{"compound": "W(BO3)2", "space_group": "C2/m, monoclinic", "method": "r²SCAN+rVV10", "computed Eg^dir [eV]": 1.93, "computed energy gap including spin-orbit interaction [eV]": 1.88}
{"compound": "Ba2Pd4Sn3As", "space_group": "P-4m2", "method": "r2SCAN meta-GGA", "average QTAIM charge of Ba [e]": 1.30, "average QTAIM charge of Pd [e]": -0.70, "average QTAIM charge of Sn [e]": 0.22, "average QTAIM charge of As [e]": -0.47}
{"compound": "NiCr3P6Te2O24", "space_group": "P1, triclinic", "method": "r²SCAN+U", "C11 [GPa]": 118, "C12 [GPa]": 5.8, "C13 [GPa]": 35.2, "C22 [GPa]": 123, "C23 [GPa]": 52.2, "C33 [GPa]": 103}
{"compound": "Sc2Au2Sn", "space_group": "P4/mbm, tetragonal", "method": "r2SCAN meta-GGA", "electronic density of states at the Fermi level N(EF) [per eV per atom]": 0.34}